NiVO4 (C2/m), +3% uniaxial strain along [010]; r2SCAN; cell length a 11.43 Å; b 3.782 Å; c 6.402 Å; density 4.359 g cm⁻³; average distance from each atom to its closest neighbor 1.766 Å; shortest V nearest-neighbour distance 1.625 Å